According to r2SCAN ΔSCF on r2SCAN+rVV10 geometries, a C atom (in CH3; bonded to 3 H, and to 3 W of the surface) of reacted AlMe2(OiPr) (split into C4H10AlO (on W) and CH3 (on W)) on bare (110)-oriented tungsten surface (adsorbed at a surface density of 0.88 × 10¹⁴ per cm²) (remark: not checked against measurements; other products may be lower) has a C 1s core-level shift vs. C bonded to 3 H and Al in gaseous AlMe2(OiPr) (adsorbate-free surface work function added) of -0.27 eV. At the HSE06 on r2SCAN geometries level, an interstitial Ag atom in organosilicate glass (SiCOH) with CH3:Si = 1:1 (charge +2, Fermi level at the gap centre, ⟨lowest-energy site⟩ averaged over the simulation cells) (remark: not checked against measurements; the glass is a bond-switching model; an electronic state is unsure; this method may prefer other sites) shows a solution energy relative to a free Ag atom of 3.97 eV.